DFT results

## InRhO4 (P21/c), (11-1) surface, slab: large
DFT-r2SCAN results
adsorption energy of OOH by r2SCAN: 4.20 eV